Computed values

Task: estimate the r²SCAN result for Cu2(SeO3)2·H2O (space group P21/c, no. 14).
Answer: Nv at room temperature 2.5e+20 cm^-3, VB1–VB2 splitting in the spin channel of the VBM 0.01 eV and separation of the valence-band edges of the two spin channels 0.31 eV

Task: estimate the r²SCAN+U+rVV10 result for Rb2MnBr3Cl (space group Ama2).
Answer: Nv at room temperature 2e+20 cm^-3, VB1–VB2 splitting in the spin channel of the VBM 0.00 eV and separation of the valence-band edges of the two spin channels 0.48 eV